Simulation summary

At the r²SCAN level, PdPbBaF$_{6}$ [Aea2] shows a number of 4d electrons per palladium atom in filled states of 8.4, a Pd 4d-band center vs. VBM (occupied states) of -1.14 eV, a number of 2p electrons per fluorine atom in filled states of 5.7 and a F 2p-band center vs. VBM (occupied states) of -3.87 eV.

At the r²SCAN level, CuCoZrHf [Amm2] shows a Hf-site V$_{zz}$ of 3.00 ×10²¹ V/m², an electric field gradient asymmetry η at the hafnium nucleus of 0.63, a Hf quadrupolar coupling constant C$_{Q}$ (absolute value) of 244 MHz, a highest pure quadrupole resonance frequency of hafnium of 50.2 MHz, a Zr-site V$_{zz}$ of -4.35 ×10²¹ V/m² and an electric field gradient asymmetry η at the zirconium nucleus of 0.43.

According to r²SCAN+rVV10, CaBr$_{2}$·H$_{2}$O [Pnma] has an electron effective mass m* of 0.71 m_e.

According to r²SCAN, KSbSeS [P$\bar{1}$] has a r2SCAN band gap without spin-orbit coupling of 1.54 eV.

According to r²SCAN, Zr$_{2}$ON$_{2}$ [Cm] has a mean atomic volume of 12.1 Å3/atom.

At the r²SCAN level, Ti$_{3}$BO [Cmcm] shows an average atomic basin volume of titanium from Bader analysis of 10.7 Å³, an average atomic basin volume of boron from Bader analysis of 15.5 Å³ and an average atomic basin volume of oxygen from Bader analysis of 9.8 Å³.

At the r²SCAN level, AgIrF5 [C2/c] shows an average atomic basin volume of silver from Bader analysis of 19.0 Å³, an average atomic basin volume of iridium from Bader analysis of 12.3 Å³ and an average atomic basin volume of fluorine from Bader analysis of 13.6 Å³.

At the r²SCAN+rVV10 level, C$_{24}$H$_{24}$Cl$_{6}$Sb [P$\bar{1}$] shows a nearest-neighbour C–H distance of 1.08 angstrom, a shortest C–C distance of 1.38 angstrom and a nearest-neighbour Sb–Cl distance of 2.38 angstrom.

According to r²SCAN, Al$_{3}$NiHf$_{3}$Ge$_{2}$ [P$\bar{6}$2m] has a bandgap calculated with spin–orbit coupling (SOC) of 0.00 eV.

According to r²SCAN+rVV10, CmOBr [P4/nmm] has a size of the spin moment μ$_{S}$ per curium atom with spin-orbit interaction included of 6.17 μB.

At the r²SCAN level, AlPd$_{2}$Ti$_{3}$ [Cmmm] shows a Pd-site V$_{zz}$ of -4.65 ×10²¹ V/m², an electric field gradient asymmetry η at the palladium nucleus of 0.43, a Pd quadrupolar coupling constant C$_{Q}$ (absolute value) of 74.3 MHz, a highest pure quadrupole resonance frequency of palladium of 21.6 MHz, an Al-site V$_{zz}$ of -1.67 ×10²¹ V/m² and an electric field gradient asymmetry η at the aluminum nucleus of 0.04.

At the r²SCAN level, ruthenium monosilicide (RuSi) [P2$_{1}$/c] shows an ε$_{2}$ at 3 eV excluding the intraband (Drude) term of 22 and an ε$_{2}$ at 5 eV excluding the intraband (Drude) term of 10.

According to r²SCAN+U, RbPb2PuO6 [R3] has a nearest-neighbour Pu–O distance of 2.01 angstrom, a nearest-neighbour Pb–O distance of 2.40 angstrom and a nearest-neighbour Rb–O distance of 2.72 angstrom.

At the r²SCAN+rVV10 level, C$_{8}$H$_{18}$Cu$_{3}$N$_{12}$O$_{6}$S$_{2}$ [P$\bar{1}$] shows a first-order pressure coefficient of the electronic gap of -103 meV/GPa, a computed band-gap deformation potential dE_g/d ln V of 1.36 eV, a computed dE_g^dir/d ln V of 1.72 eV, a logarithmic volume derivative of the magnetic moment of 0.02 and a bulk modulus of 13.2 GPa.

According to r²SCAN shifted to the HSE06 gap, AcBaF$_{5}$ [C2/c] has a long-wavelength limit of the optical refractive index n$_{∞}$ of 1.55, an ion-clamped dielectric constant of 2.40, a refractive index at a wavelength of 589 nm of 1.56, a long-wavelength Δn of 0.016, a refractive-index anisotropy at 589 nm of 0.016 and an Abbe's number of 94.

According to r²SCAN, InV$_{6}$Ge [Pm$\bar{3}$] has an In quadrupolar coupling constant C$_{Q}$ (absolute value) of 22.6 MHz, a highest pure quadrupole resonance frequency of indium of 3.77 MHz, a Ge-site V$_{zz}$ of 1.55 ×10²¹ V/m², an electric field gradient asymmetry η at the germanium nucleus of 0.00, a Ge quadrupolar coupling constant C$_{Q}$ (absolute value) of 7.33 MHz and a highest pure quadrupole resonance frequency of germanium of 1.22 MHz.